{"compound": "ordered Mg0.5Zn0.5O", "space_group": "Cm, No. 8", "system": "-0.8% biaxial strain in the (001) plane", "method": "GGA-PBEsol", "E(ε) − E(0) [meV/atom]": 0.923, "⟨σ∥⟩ (tension positive) [GPa]": -1.429}
{"compound": "InTi3N", "space_group": "Pm-3m, No. 221", "system": "-2.4% uniaxial strain along [001]", "method": "SevenNet-l3i5+D3(BJ) (machine-learned potential)", "E(ε) − E(0) [meV/atom]": 5.192, "uniaxial stress (tension positive) [GPa]": -4.876}
{"compound": "Ir3Fe", "space_group": "Pm-3m, No. 221", "system": "+0.75% biaxial strain in the (111) plane", "method": "MACE-MPA-0 (machine-learned potential)", "E(ε) − E(0) [meV/atom]": 3.230, "⟨σ∥⟩ (tension positive) [GPa]": 4.815}
{"compound": "CdPrCsSe3", "space_group": "Cmcm, No. 63", "system": "-3% biaxial strain in the (001) plane", "method": "GGA-PBEsol", "remark": "doubtful", "E(ε) − E(0) [meV/atom]": 10.14}
{"compound": "Mg2CdS2Te", "space_group": "Cmc21", "system": "+4.5% biaxial strain in the (001) plane", "method": "GGA-PBEsol", "E(ε) − E(0) [meV/atom]": 23.47, "⟨σ∥⟩ (tension positive) [GPa]": 3.042}
{"compound": "ZnCu4Hf", "space_group": "F-43m, No. 216", "system": "-1% uniaxial strain along [110]", "method": "PET-OMat-S (machine-learned potential)", "E(ε) − E(0) [meV/atom]": 0.708, "uniaxial stress (tension positive) [GPa]": -1.652}
{"compound": "NiPd2ZrSi4", "space_group": "Pm, No. 6", "system": "+2.25% biaxial strain in the (100) plane", "method": "MACE-MPA-0 (machine-learned potential)", "E(ε) − E(0) [meV/atom]": 9.479, "⟨σ∥⟩ (tension positive) [GPa]": 4.507}
{"compound": "alpha-SnO", "system": "+1.2% shear strain between [001] and [110]", "method": "r2SCAN+D3(BJ)", "E(ε) − E(0) [meV/atom]": 0.240, "shear stress component [GPa]": 0.372}
{"compound": "Be2Cd3Se4Te", "space_group": "R3m, No. 160", "system": "+2% uniaxial strain along [0001]", "method": "PET-OMat-S (machine-learned potential)", "E(ε) − E(0) [meV/atom]": 2.626, "uniaxial stress (tension positive) [GPa]": 1.639}
{"compound": "beta-cristobalite SiO2", "space_group": "I-42d, No. 122", "system": "-2.4% biaxial strain in the (100) plane", "method": "r²SCAN", "E(ε) − E(0) [meV/atom]": 6.545, "⟨σ∥⟩ (tension positive) [GPa]": -2.536}
{"compound": "Al4Ga3P6As", "space_group": "R3m, No. 160", "system": "+3.6% biaxial strain in the (0001) plane", "method": "GFN1-xTB (tight binding)", "E(ε) − E(0) [meV/atom]": 24.21, "⟨σ∥⟩ (tension positive) [GPa]": 4.607}
{"compound": "Cu2La2O5", "space_group": "Pbam, No. 55", "system": "-2.4% biaxial strain in the (001) plane", "method": "MACE-MPA-0 (machine-learned potential)", "E(ε) − E(0) [meV/atom]": 9.799, "⟨σ∥⟩ (tension positive) [GPa]": -5.403}
{"compound": "CuAg3Co3Rh", "space_group": "P-4m2, No. 115", "system": "-2.25% biaxial strain in the (110) plane, other dimensions held", "method": "GGA-PBEsol", "remark": "doubtful", "E(ε) − E(0) [meV/atom]": 18.05}
{"compound": "AlGa6BN4As4", "space_group": "P1, No. 1", "system": "-1.5% biaxial strain in the (001) plane", "method": "vdW-DF2", "remark": "doubtful: this method may have relaxed the cell to another structure than the given one", "E(ε) − E(0) [meV/atom]": 4.394, "⟨σ∥⟩ (tension positive) [GPa]": -2.631}
{"compound": "ordered CuGa0.5Al0.5O2", "space_group": "P-3m1, No. 164", "system": "+0.8% biaxial strain in the (0001) plane", "method": "r²SCAN", "E(ε) − E(0) [meV/atom]": 1.188, "⟨σ∥⟩ (tension positive) [GPa]": 2.585}
{"compound": "ZrPt2S6", "space_group": "C2/m", "system": "-1.5% uniaxial strain along [010]", "method": "PET-OMAD-S+D3(BJ) (machine-learned potential)", "remark": "doubtful: it relaxed to a cell whose proportions differ from the given one's by over 8%", "E(ε) − E(0) [meV/atom]": 1.796, "uniaxial stress (tension positive) [GPa]": -2.130}